Computed values

crystal  space group  case  functional  electron affinity [eV]
Rb4HCl3  P4/mmm  (110) surface, 16.2 Å film  PBE+D3  0.92